Compound  Space group  Theory  Result
GdMnNiB6  Imm2  r2SCAN  E_f -0.47 eV/atom
LiCdSb  F-43m  r2SCAN  E_f -0.48 eV/atom
KNbS2  P63/mmc, hexagonal  HSE06  calculated minimum vertical gap between the valence and conduction bands 1.66 eV; D_calc 4.10 g/cc; decomposition energy (negative if stable) 3 meV per atom
ThPt3  Pm-3m, cubic  r2SCAN  calculated Eg 0.00 eV